the reaction Ni(CH2CHCH2)(Cp)* → Ni(CH2CHCH)(Cp)* + H* on Al/Ni-terminated NiAl(110) precovered with 12.8 Al per nm² (0.94 nm² cell) was studied in optB88-vdW//rev-vdW-DF2 (remark: the same calculation in rev-vdW-DF2 missed its lab check on clean surfaces' barriers; the surface itself rearranges), where its E$_a$ from the adsorbed reactant equals 1.00 eV and its transition-state energy relative to the gas-phase reactant equals -1.10 eV.